{"formula": "LuRu", "sg": "Pm-3m", "xc": "GGA-PBEsol", "remark": "not checked against measurements", "AFS (sum of spin-up and spin-down) [Å⁻²]": 46.7, "⟨vF⟩ [×10⁵ m/s]": 7.02, "N(EF) [states/(eV atom)]": 1.05}
{"formula": "atomic hydrogen on the Ru/Si-terminated (110) face of CsCl-structured RuSi", "case": "0.97 nm² cell", "xc": "optB88-vdW//rev-vdW-DF2", "remark": "not checked against measurements", "mean energy of formation per adsorbate from H2(g) at 14.4 per nm² [eV]": -0.10, "mean energy of formation per adsorbate from H2(g) at 16.5 per nm² [eV]": -0.08}
{"formula": "Si(100)-(2×1) surface with one OH and one H per dimer and all OH groups aligned on one side of the row", "case": "bis(ethylcyclopentadienyl)ruthenium adsorbed on a full inhibitor layer of (dimethylamino)trimethylsilane (bound by SiMe3(NMe2) + H* → SiC3H9* + C2H7N; 3.4 per nm²), 1.18 nm² cell", "xc": "optB88-vdW//r2SCAN+rVV10", "remark": "not checked against measurements; crowded by its periodic images", "energy change on adsorption of the intact molecule (negative if bound) [eV]": -0.89}
{"formula": "reaction 6 Pt(CH3)2(cod)(g) + 5 SiHCl3(g) → Pt6Si5(s) + 6 CH2CHCCH(g) + 12 C2H2(g) + 7 H2(g) + 12 CH3(g) + 15 HCl(g)", "case": "cod: 1,5-cyclooctadiene", "xc": "optB88-vdW//rev-vdW-DF2", "remark": "this method missed its lab check, putting depositions too far uphill", "ZPE-uncorrected reaction energy (electronic energies only) [eV]": 68.58, "reaction free energy ΔG(T = 200 °C, pi = 1 bar for each gas) [eV]": 31.32, "reaction free energy ΔG(T = 300 °C, pi = 1 bar for each gas) [eV]": 24.74, "reaction free energy ΔG(T = 400 °C, pi = 1 bar for each gas) [eV]": 18.14}
{"formula": "a-HfO2 with an OH site density of 6.7 sites/nm²", "case": "tris(dimethylamino)(methyl)silane adsorbed, 1.19 nm² cell, gas at 10 Pa", "xc": "transition-state theory on optB88-vdW//r2SCAN+rVV10", "remark": "not checked against measurements; one patch of a glass that a learned potential made", "common logarithm of the fraction of sites occupied by the intact molecule at equilibrium at 250 °C, disregarding reactions": -3.6}
{"formula": "bare TiN(100)", "case": "ordered monolayer of the thiol C6H6S (R-SH → RS* + ½ H2, R = phenyl), 3.74 molecules per nm², 1 per cell", "xc": "r2SCAN+rVV10 on rev-vdW-DF2 geometries", "remark": "this kind of calculation missed its lab check; such changes were mostly too negative", "work function shift ΔΦ on coating [eV]": 1.04}
{"formula": "a-InGaZnO4 (cooling rate 270 K/ps)", "case": "O atom (bonded to 2 In, 1 Ga and 1 Zn; to 2 In and 1 Ga without the defect; 2.97 Å from the defect) at interstitial H (charge -1; as H on metal; nearest metals Ga at 1.5 Å, Zn at 2.5 Å, In at 2.6 Å, Zn at 2.9 Å and In at 3.3 Å)", "xc": "r²SCAN", "remark": "not checked against measurements; a learned potential made the glass; usually not the lowest form at this charge; without the cell's charged background, about 0.2 eV higher per unit of positive charge; with the core hole its sign may differ", "initial-state O 1s core-level binding energy shift relative to the O average in the defect-free film [eV]": 0.01, "ΔEB(O 1s, initial state) with respect to the same site in the defect-free cell [eV]": 0.29}
{"formula": "initially bare Ge(100), with buckled dimers (p(2×2)), after adsorbing 18.8 O per nm²", "case": "1.28 nm² cell", "xc": "r2SCAN+rVV10", "remark": "a rebuilt layer, which a real surface needn't reach; from a provisional projection", "initial mean ICOHP of intact Ge–Ge backbonds, surface Ge later bonded to 1 added O [eV]": -5.11, "post-modification mean ICOHP of surviving Ge-Ge back bonds at surface Ge bonded to 1 added O [eV]": -5.20}
{"formula": "water attack facilitated by H3PO4(aq) on the SiN_x model cluster Si(NH2)3-NHSiH3 with rupture of the Si–N bond", "case": "3 further explicit waters, etchant at 1 mol/L, associative path", "xc": "r2SCAN-D4/SMD//B3LYP-D4", "remark": "this method missed its lab check; probably overstates the barrier, as another protonated group would leave first; ωB97M-V's Si-N barriers are far below those from measured etch rates", "Gibbs energy of activation at 25 °C taken as the largest increase from the reactants or any preceding minimum on or off the reaction path [kJ mol⁻¹]": 75.8, "lg(k/s⁻¹) per bond from Eyring theory at 25 °C and c(etchant) = 1 mol/L": -0.5}
{"formula": "elementary step RuH2(PF3)3* + * → RuH(PF3)3* + H* on Ru(0001)", "xc": "r2SCAN+rVV10//rev-vdW-DF2", "remark": "this method puts whole depositions too far uphill", "ΔEr (each adsorbed species calculated separately) [eV]": -0.20}
{"formula": "one K atom on free-standing graphene with a six-atom hole (one ring)", "case": "where it lands", "xc": "r2SCAN+rVV10", "remark": "this method missed its lab check", "normal distance to the central plane of the 2D layer [Å]": 0.99}
{"formula": "amorphous 1:1:4 indium-gallium-zinc oxide", "case": "O atom (bonded to 1 In, 1 Ga and 2 Zn; 3.11 Å from the defect) at an O vacancy holding one H (charge -1; as H on metal; the missing O was bonded to 1 In, 1 Ga and 1 Zn; nearest metals Ga at 2.0 Å, In at 2.1 Å, Zn at 2.4 Å, In at 3.2 Å and Zn at 3.5 Å)", "xc": "LAK on r2SCAN geometries", "remark": "such values missed their lab check; a learned potential made the glass; it may ionize in a larger cell; metals trap two of the electrons, and in HSE06 such forms are almost never as stable as charge +1", "nuclear quadrupole coupling constant C_Q of ¹⁷O [MHz]": 4.31}
{"formula": "the reaction RhO(cod)* → Rh(cod)* + O* on Rh(211)", "case": "cod: 1,5-cyclooctadiene", "xc": "harmonic transition-state theory on rev-vdW-DF2", "remark": "this method missed its lab check on barriers", "log10 of the forward rate constant in s⁻¹ at 200 °C": 10.3, "log10 of the forward rate constant in s⁻¹ at 300 °C": 10.8, "log10 of the forward rate constant in s⁻¹ at 400 °C": 11.1, "log10(k_rev/s⁻¹) at 300 °C, per site at unit coverages": 6.5}
{"formula": "pristine CoSi2(111) terminated by a complete Si–Co–Si triple layer", "case": "O atom (bonded to C, and to Si of the surface; accepting an H bond from O) of intact adsorbed hexafluoroacetylacetone (enol), coverage 0.91 per nm²", "xc": "r2SCAN on r2SCAN+rVV10 geometries", "ground-state Bader charge of O [e]": -1.33, "final-state partial charge on O from Bader analysis, including the charge of the core hole [e]": -0.81, "increase in the adsorbate's Bader electron population with the core hole (an overestimate of the charge transfer)": 0.58}
{"formula": "SiH2CH2CHCH2_ad → SiHCH2CHCH2_ad + H_ad on IrSi (011) (Si-terminated, axes b < a < c)", "xc": "r2SCAN+rVV10//rev-vdW-DF2", "remark": "not checked against measurements", "ΔEr (each adsorbed species calculated separately) [eV]": -0.31}
{"formula": "amorphous phase of Si4O5N2", "case": "reaction Si-N + NH3 → Si-NH2 + H-N of one molecule with one Si-N bond, at one 1.71 Å bond picked as typical, with the attacked Si bonded to 1 O and 3 N, and the leaving N to 3 Si at angles of 113° and 119° to the bond, before the molecule comes", "xc": "r2SCAN+rVV10", "remark": "a learned potential made the glass", "partial charge of the attacked silicon from Bader analysis [e]": 3.13, "atoms-in-molecules (AIM) net charge of the leaving nitrogen [e]": -2.32}
{"formula": "T-phase (P42/nmc) ZrO2 (100) film with 8 layers of metal ions and vacuum on both sides", "case": "indexed on a 3.6 × 3.6 × 5.2 Å cell, at -3% biaxial strain, bare", "xc": "LDA on r2SCAN+rVV10 geometries", "remark": "not checked against measurements", "relative energy of the identically strained bulk counterpart (unstrained monoclinic P21/c bulk taken as zero) [meV per cation]": 60.7}
{"formula": "amorphous 5:1:3 indium-gallium-zinc oxide", "case": "Ga atom (bonded to 5 O; 3.85 Å from the defect) at an O vacancy (charge +2; the missing O was bonded to 1 Ga and 2 Zn; nearest metals Zn at 2.4 Å, Ga at 2.5 Å, Zn at 2.7 Å, Zn at 3.0 Å and Zn at 3.4 Å)", "xc": "LAK on r2SCAN geometries", "remark": "such values missed their lab check; a learned potential made the glass; includes a lasting rearrangement of the glass", "NQCC C_Q for Ga-71 [MHz]": -28.8}
{"formula": "otherwise hydrogen-covered silicon (001)-(2×1) surface", "case": "reaction BH2* + H* → BH* + H2(g) (elimination from an adsorbed fragment; the group's H leaves with the other site's H) at neighbouring atoms of two dimers in one row (Ge-BH2 and Ge-H), 2.36 nm² cell", "xc": "transition-state theory on r2SCAN+rVV10", "remark": "not checked against measurements; a lower path may exist; other bonds change too; the surface rearranged as it relaxed", "log10 k (k in s⁻¹) at 400 °C": -6.9, "log10 k (k in s⁻¹) at 600 °C": -2.0, "log10 k (k in s⁻¹) at 800 °C": 1.1, "log10 k (k in s⁻¹) at 1000 °C": 3.3}
{"formula": "2H-WSe2", "sg": "P63/mmc", "case": "Si substituting for Se, with the pure elements as reservoirs", "xc": "r2SCAN+rVV10 with HSE06 band edges", "remark": "not checked against measurements", "midgap formation energy [eV]": 2.87, "favoured charge state with the Fermi energy at the middle of the band gap [e]": -1}
{"formula": "a-Si3N4 surface bearing 4.3 NH2 groups and 4.3 NH groups per nm²", "case": "reaction N-H* + MoO2Cl2 → N-MoO2Cl* + HCl at a full inhibitor layer of acetylacetone (enol) (bound by Hacac + NH2* → C5H7O2* + NH3; 3.4 per nm²), less one molecule per cell,, 1.16 nm² cell", "xc": "r2SCAN+rVV10", "remark": "not checked against measurements; its edge-sharing tetrahedra may be unusually reactive; one patch of a glass that a learned potential made; the slab has a lower form", "transition-state energy relative to the separated reactants [eV]": 0.13, "activation energy from the adsorbed state [eV]": 1.16, "reaction energy from the separated reactants to the adsorbed products [eV]": 0.02, "reaction energy from the separated reactants to the separated products [eV]": 0.40}
{"formula": "GeH2(OH)-SGeH3 + Br2 reaction in water (Ge–S bond oxidation, cluster model of GeS2)", "case": "3 further explicit waters, etchant at 1 mol/L, multistep oxidation", "xc": "PBE0-D3(BJ)/SMD//B3LYP-D4", "remark": "this method missed its lab check; no saddle was found, so a constrained structure stands in for it; in ωB97M-V/SMD it lies below a neighboring minimum, so is no barrier from that side", "Gibbs free energy of the first transition state (S-Br bond formation) relative to the separated reactants at 25 °C [kJ mol⁻¹]": 26.5, "Gibbs energy of the fourth transition state relative to the separated reactants (Br-Br breaks, 25 °C) [kJ/mol]": -24.0}
{"formula": "amorphous 1:1:2 indium-gallium-zinc oxide", "case": "Ga atom (bonded to 4 O; 2.43 Å from the defect) at an O vacancy holding two H (charge +2; as one H on metal and a hydroxyl; the missing O was bonded to 1 In, 1 Ga and 2 Zn; nearest metals In at 2.0 Å, Zn at 2.2 Å, Zn at 2.4 Å, Ga at 2.6 Å and Zn at 3.5 Å)", "xc": "r²SCAN", "remark": "not checked against measurements; a learned potential made the glass; includes a lasting rearrangement of the glass; without the cell's charged background, about 0.2 eV higher per unit of positive charge; with the core hole its sign may differ", "initial-state Ga 1s core-level binding energy shift relative to the Ga average in the defect-free film [eV]": 0.17, "ΔEB(Ga 1s, initial state) with respect to the same site in the defect-free cell [eV]": 0.47}
{"formula": "isolated system of one neutral beryllium atom and one neutral silicon atom", "case": "lowest electronic state found, relative to the separate atoms", "xc": "scalar-relativistic Hartree-Fock", "remark": "not checked against measurements", "V(r = 0.25 Å) [eV]": 934.8, "V(r = 0.3 Å) [eV]": 663.6, "V(r = 0.35 Å) [eV]": 478.7, "V(r = 0.4 Å) [eV]": 349.2, "V(r = 0.45 Å) [eV]": 257.9, "V(r = 0.5 Å) [eV]": 193.1}